Computed values

We ran PET-MAD corrected by r²SCAN, by classical dynamics at 300 K on CuTaO3 (C2/m, no. 12) and found that its coefficient of linear thermal expansion (CLTE) at 300 K from MD simulations using a DFT-corrected machine-learning potential is 1.9 ppm/K.